Simulation summary

formula & symmetry & case & method & remark & energy of substitution [eV] \\
\hline
Sr3V2O8 & R-3m & Cu substituting for V, 1 in 4 & PBEsol & doubtful: the cell's symmetry or starting geometry may have kept it from a lower structure & 11.01 \\
ThCo2P2 & P4/nmm & Bi substituting for P (4-fold site), 1 in 12 & vdW-DF2 & - & 3.58 \\
Cr3Si-type Nb3Si & - & substitutional Sb on the Si site (Sb(Si)), 1/8 substitution & PBEsol & - & 0.44 \\
orthorhombic Nb1 Se8 W3 & No. 44 & substitutional Sb on the W site (Sb(W)) (site 1 of 2), 1/6 substitution & HSE06 & doubtful: it includes the strain energy of another functional's geometry & 3.73 \\
Mg5Si3 & Fmmm & As substituting for Si (5-fold site), 1 in 12 & PBEsol & - & -0.78 \\
ZrTa2AlC2 & P63/mmc & Hf substituting for Zr, 1 in 8 & LDA & doubtful: it includes the strain energy of another functional's geometry & -0.17 \\
CaSiO3-walstromite & - & substitutional H on the O site (H(O)) (site 1 of 9), 1/36 substitution & r2SCAN & doubtful: it includes the strain energy of another functional's geometry & 7.83 \\
tetragonal Ag1 Bi1 F4 & No. 109 & substitutional Sn on the Bi site (Sn(Bi)), 1/4 substitution & PBEsol & doubtful & 0.50 \\